crystal  symmetry  theory  α$_L$ (directional avg., 300 K, ML potential) [ppm/°C]  mean linear thermal expansion coefficient from 300 to 1000 K predicted by a machine-learning potential [ppm/°C]  MLIP-predicted mode-averaged Gruneisen parameter at T = 300 K  thermal pressure coefficient αK_T at 300 K (MLIP) [MPa/K]  axial thermal expansivity along a at T = 300 K using a machine-learned force field [ppm/°C]  MLIP-predicted axial thermal expansion coefficient α$_b$ at 300 K [ppm/°C]
Co$_6$Fe  R-3  a learned potential, quasi-harmonic to first order, on a structure that the potential relaxed and DFT didn't  11.9  12.5  2.02  7.08  11.8  11.8